Computed values

* HgAu2Li2Hf [Cm]: PBEsol volume 17.3 Å^3/atom